Computed values

Formula & Symmetry & Case & Functional & Remark & Result \\
\hline
diamond cubic Si & - & cobalt substitutional (CoSi), charge state q = 0, spin S = 1/2 & HSE06 & rough, as its electronic state depends on the k-points & on-site force constant of Co (softest direction) 9.4 eV/Å²; on-site force constant of Co (intermediate direction) 9.4 eV/Å²; on-site force constant of Co (stiffest direction) 12.5 eV/Å² \\
GaAl7N8 & Cm & phosphorus-on-nitrogen substitution (PN), chemically ordered alloy, host site 2a with 3 Al/1 Ga coordination, d_avg = 1.91 Å & r²SCAN & - & distance from the P atom to its nearest neighbour, N (charge +6) 1.71 Å; displacement of the P atom from the lattice site (charge +6) 1.65 Å; distance from the P atom to its nearest neighbour, Al (charge +1) 2.21 Å; displacement of the P atom from the lattice site (charge +1) 0.03 Å; distance from the P atom to its nearest neighbour, Al (charge 0) 2.17 Å; displacement of the P atom from the lattice site (charge 0) 0.04 Å \\
reaction GeH2(NH2)2(g) + e⁻ → GeH2(NH2)⁺(g) + NH2⁻(g) + e⁻ & - & - & ωB97M-V//ωB97X-D3(BJ) & not checked against measurements & thermochemical threshold energy at 0 K 9.71 eV \\
H2* → 2 H* on Ru(10-15) & - & - & RPBE//rev-vdW-DF2 & not checked against measurements & reaction energy (each species adsorbed separately) -0.64 eV \\
alpha-Al2O3 & R-3c & interstitial C, net spin 0 μB at charge +4 and 1 μB at charge +3, in a metastable form at charge +4 & HISS & the same atoms are lower as another defect; an unsure charge correction; such barriers missed their lab check, and real ones can be far lower & classical capture barrier from the configuration-coordinate curves (hole capture at charge +3) 0.01 eV; Marcus capture barrier (hole capture at charge +3) 0.00 eV \\
rutile SnO2 & P42/mnm & W on Sn's site, charge +2 & r²SCAN & such values missed their lab check, which had only other elements & initial-state Sn 3d binding-energy shift from the perfect crystal (mean over 2 atoms 3.2 Å from the defect's centre) 1.07 eV; initial-state Sn 3d binding-energy shift from the perfect crystal (mean over 3 atoms 3.7 Å from the defect's centre) 0.69 eV \\
alpha-GeTe & - & ruthenium interstitial defect (Ru(i)) & G₀W₀@r2SCAN + r2SCAN+rVV10 relaxation energies & a lower state may be missing; spin-orbit coupling matters here, and is left out; less sure for a partly filled d or f shell; a charge may not be stable; not converged with the cell's size; not checked against measurements & transition level above valence band (0/-1) 0.48 eV; transition level above valence band (-1/-2) 0.54 eV \\
clean W(110) surface & - & reaction HfCl4 → HfCl3* + Cl* at a full inhibitor layer of 3-hexyne (bound by hexyne → C6H9* + ½ H2; 3.4 per nm²), A = 1.48 nm², P = 10 Pa & transition-state theory on r2SCAN+rVV10 & not checked against measurements; the product can fall back, so it assumes a further step that takes 1 s; the top may be a constrained point on the way into the layer; with estimated vibrations & log10 of the net rate per site in s⁻¹, ignoring competing reactions (150 °C) -23.1; log10 of the net rate per site in s⁻¹, ignoring competing reactions (250 °C) -21.3; log10 of the net rate per site in s⁻¹, ignoring competing reactions (350 °C) -20.1 \\
interstitial fluorine in amorphous indium gallium zinc oxide (In:Ga:Zn = 3:1:1) & - & fluoride site in the -1 state, F bound to 2 In (2.20, 2.26 Å), EF at the CB edge, ref. ½F2 & HISS & a learned potential made the glass; not checked against measurements; one site in one model & formation energy (charge -1) -4.00 eV \\
pristine (001) facet of C54-type TiSi2 & - & surface Ti atom (bonded to H and 8 Si, and to C of the adsorbate; level with the adsorbate-free surface's top heavy atom; one of 2 alike) beside intact adsorbed GaEt3, surface coverage 0.64 nm⁻² & r2SCAN on r2SCAN+rVV10 geometries & the thin slab distorts; the surface is metastable, as it has a lower form; at best metastable, as a reacted form is lower & Bader charge of Ti (ground state) 1.25 e; Bader charge of Ti (with the core hole, counting its charge) 0.85 e \\
hexagonal GaN & - & lithium–boron defect pair (LiGa–BGa), ground-state configuration in each charge state & HSE06 & not checked against measurements & relaxation volume (charge -2, Fermi level at the valence band top) -11.6 Å³; relaxation volume (charge -2, Fermi level at the conduction band bottom) -23.8 Å³; slope of the formation energy with tensile biaxial strain in the (001) plane (charge -2, Fermi level at the valence band top) 243 meV/%; slope of the formation energy with tensile strain under uniaxial stress along [100] (charge -2, Fermi level at the valence band top, minimum over orientations) 55 meV/%; slope of the formation energy with tensile strain under uniaxial stress along [100] (charge -2, Fermi level at the valence band top, maximum over orientations) 102 meV/% \\
gas-phase dissociative electron attachment e⁻ + CuCp(SMe2) → CuCp⁻ + Me2S & - & - & PBE0-D3(BJ)//ωB97X-D3(BJ) & not checked against measurements; a structure keeps a stray imaginary mode & thermochemical threshold energy at 0 K 0.81 eV \\
(0001)-oriented β-Si3N4 covered by NH2 and NH species at respective areal densities of 6.0 and 6.0 per nm² & - & etch step (*N)2GeF2 + HF(g) + H2O(g) → (*N)GeF3···*NH + H2O(g) (HF adding across the Ge-N back bond, with H2O as the proton's relay; once the site has reacted with 1 HF; Ge in place of the reacting Si atom; the site also has a dative bond to *NH2), cell area 1.50 nm² & r2SCAN+rVV10 & - & zero-point correction to the transition-state energy (relative to the separated reactants) 0.04 eV; zero-point correction to the reaction energy (from the separated reactants to the separated products) 0.14 eV \\
the gas-phase reaction Ti(NHEt)(NMe2)3 → TiH(NMe2)3 + HN=CHMe & - & - & PBE0-D3(BJ) & not checked against measurements & reaction enthalpy at 298 K 189.2 kJ/mol; reaction entropy at 298 K and 1 bar 159 J/(mol K) \\
TiN(111) + 1 ML O (next-layer N sites) + 1/3 ML H (on O) & - & reaction O-[C5H13O2Si]* + Ru(EtCp)2 → O-Ru(EtCp)* + [C5H13O2Si]EtCp (Ru(EtCp)2 = bis(ethylcyclopentadienyl)ruthenium) at a full inhibitor layer of trimethoxy(propyl)silane (bound by Si(nPr)(OMe)3 + H* → SiC5H13O2* + CH4O; 1.8 per nm²), A = 1.62 nm², P = 10 Pa & transition-state theory on r2SCAN+rVV10 & not checked against measurements; a surface atom is drawn up, over an unknown barrier; from a constrained structure, not a true saddle; other bonds change too; with estimated vibrations & log10 of the prefactor of the reaction from the adsorbed state in s⁻¹ (250 °C) 13.5; log10 of the rate constant of the reaction from the adsorbed state in s⁻¹ (250 °C) -45.9 \\
amorphous indium gallium zinc oxide with an atomic ratio of In:Ga:Zn = 2:1:2 & - & Zn atom (bonded to 5 O; to 4 O without the defect; 3.27 Å from the defect) at an O vacancy holding one H (charge -1; as H on metal; the missing O was bonded to 1 In, 1 Ga and 2 Zn; nearest metals Ga at 1.5 Å, In at 1.9 Å, Zn at 2.2 Å, In at 3.0 Å and In at 3.6 Å) & r²SCAN & such values missed their lab check; a learned potential made the glass; metals trap two of the electrons, and in HSE06 such forms are almost never as stable as charge +1; the sign means little, as η is near 1 & quadrupole coupling C_Q of ⁶⁷Zn 18.5 MHz; field-gradient asymmetry η 0.96 \\